B-doped layered hexagonal AlN (4.17% of cation sites, layers held flat), pinned to the wurtzite polymorph's (0001) surface mesh, biaxial in-plane strain of -2%, cation disorder from a single Al46B2N48 SQS | r²SCAN (remark: not checked against measurements) | lattice constant a: 3.024 Å | lattice constant c: 4.688 Å
gas-phase reaction IrH(PF3)4 → Ir(PF3)4 + H | ωB97M-V//PBE0-D3(BJ) (remark: not checked against measurements) | reaction enthalpy at 298 K: 356.1 kJ/mol
β-Si3N4(0001) with 6.0 surface NH2 and 6.0 surface NH species per square nanometre, reaction N-H* + N-SiH2Cl* → (N)2SiH2* + HCl (later ligand exchange; following N-H* + SiH2Cl2 → N-SiH2Cl* + HCl; the grafted Si is bonded to one NH of the surface), lateral cell area of 1.50 nm² | HSE06-D3(BJ)//r2SCAN+rVV10 (remark: r2SCAN+rVV10 missed its lab check on barriers; may be largely strain) | activation barrier: 1.76 eV
gaseous Si(NMe2)2(OEt), name: bis(dimethylamido)(ethoxo)silicon | binary-encounter-Bethe (BEB) theory on Hartree-Fock orbitals with an ωB97M-V threshold (remark: not checked against measurements) | peak total electron-impact ionization cross section: 25.0 Å² | electron energy at the peak of the ionization cross section: 77 eV
rutile TiO2, (100) film strained 50% of the way to the lattice of RuO2, space group Pnn2, the ideal rutile cell's axes | PBEsol on r2SCAN+rVV10 geometries (remark: this method missed its lab check) | optical permittivity along a: 7.61 | optical permittivity along b: 7.54 | optical permittivity along c: 8.63
lone Cl adatom on free-standing phosphorene-like (puckered) monolayer SnS | dielectric-dependent range-separated hybrid r2SCAN | most stable charge with Fermi level in mid gap: -1 e | highest stable charge: 1 e | lowest stable charge: -1 e
LaPdCd (space group P-62m), r2SCAN structure | LAK | mean Fermi velocity: 4.05 ×10⁵ m/s
amorphous SiO2 with 4.1 OH/nm², reaction [C7H17NO2Si]H* + MoCl5 → [C7H17NO2Si]MoCl4* + HCl at a full inhibitor layer of (3-aminopropyl)triethoxysilane (bound by APTES + H* → SiC7H18NO2* + C2H6O; 1.4 per nm²), less one molecule per cell,, 1.45 nm² supercell, gas pressure 10 Pa | transition-state theory on optB88-vdW//r2SCAN+rVV10 (remark: not checked against measurements; an unconfirmed saddle; one patch of a glass that a learned potential made; the separated products may be too high; the slab has a lower form; with estimated vibrations) | log10 of the net rate per site in s⁻¹, ignoring competing reactions (250 °C): -1.2 | log10 of the net rate per site in s⁻¹, ignoring competing reactions (400 °C): -0.4 | log10 of the net rate per site in s⁻¹, ignoring competing reactions (550 °C): -0.5
F/Si(100)-(2×1) with F-Si-Si-F dimers, etch step (*Si)2(*SiF)CF + F2(g) → (*Si)2CF2 + *SiF2 (F2 breaking the C-Si dimer bond; C in place of the reacting Si atom), 1.18 nm² slab model | r2SCAN+rVV10 | length of the new C-F bond in the product: 1.39 Å | length of the new Si-F bond in the product: 1.58 Å
Pca2₁ ZrO2 with 3.12% Ce on the cation sites, 0 GPa, Zr31CeO64 quasirandom supercell, single configuration | r2SCAN+rVV10 | effective coordination number of Ce: 6.7 | mean bond length of Ce: 2.262 Å | effective coordination number of Zr: 6.8 | mean bond length of Zr: 2.148 Å | effective coordination number of O: 3.4 | mean bond length of O: 2.149 Å
BiF2(H2O)5+ + F- = BiF3(H2O)2 + 3 H2O (aqueous) | ωB97M-V/SMD//B3LYP-D4 with no outer waters (remark: this method missed its lab check; the method's mean absolute error on like measurements is 8.1 log units) | log10 of the binding constant at 25 °C: 20.0 | standard Gibbs energy of reaction at 25 °C: -114.2 kJ/mol
zincblende gallium(III) phosphide (space group F-43m), P interstitial, charge +1, atom: P with 2 P at 2.19 Å and 1 Ga at 2.22 Å, part of the defect | PBEsol ΔSCF on r2SCAN geometries (remark: such values missed their lab check, which had only other elements) | core-level P 2p binding-energy shift (relative to the perfect crystal): 0.63 eV
the gas-phase dissociation Ga(NMe2)3⁻ → Ga(NMe2)2 + NMe2⁻ | ωB97M-V//ωB97X-D3(BJ) (remark: not checked against measurements) | dissociation energy at 0 K: 2.78 eV
gaseous Ru(CO)2(N2), name: dicarbonyl(dinitrogen)ruthenium | ωB97M-V//ωB97X-D3(BJ) (remark: not checked against measurements) | vertical ionization energy: 7.21 eV | vertical electron affinity: 1.05 eV | adiabatic electron affinity: 1.27 eV | anion vertical detachment energy: 1.57 eV
MoH_ads → Mo_ads + H_ads on Mo5Si3(110), Si-terminated | r2SCAN+rVV10//rev-vdW-DF2 (remark: the same calculation in rev-vdW-DF2 missed its lab check; the saddle has no imaginary mode on a rigid slab; DFT didn't follow the whole path; the top lies below the separated reactants or products) | activation barrier from the adsorbed reactant: 0.01 eV
hexagonal rhenium diboride (space group P6_3/mmc) | LAK (remark: not checked against measurements) | product ρλ of resistivity and mean free path (constant mean free path, along a): 17.8 ×10⁻¹⁶ Ω m² | product ρλ of resistivity and mean free path (constant mean free path, along c): 6.28 ×10⁻¹⁶ Ω m² | product ρλ of resistivity and mean free path (constant mean free path, averaged over directions): 11.0 ×10⁻¹⁶ Ω m²